First-principles data

According to PBEsol, Ag5 Br1 Co2 S4 (#107) (using the Na5Co2S4Br cell parameters) has a largest atomic spin magnetic moment of 1.736 Bohr magnetons. At the PBEsol level, Sr2MnO3 (C2/c) (+1% biaxial strain in the (001) plane) (remark: not the ground state) shows a largest atomic spin magnetic moment of 4.109 Bohr magnetons, an elastic strain energy of 1.163 meV per atom and a mean in-plane stress (negative in compression) of 1.380 GPa.